Simulation summary

Calculations on the (Al_Hf–W_Hf) defect complex in m-hafnium oxide (charge -1, spin 1, about C1 symmetry, nucleus: Hf with 7 O at 2.03 to 2.27 Å, 3.3 Å from the atom with the most spin) with r2SCAN on HSE06 geometries (remark: hardly checked against measurements for such a metal; the isotropic part lacks core polarization) yield a ¹⁷⁷Hf Fermi contact hyperfine interaction of 4.52 MHz and a dipolar ¹⁷⁷Hf hyperfine coupling constant T (A∥ = a_iso + 2T) of 0.21 MHz.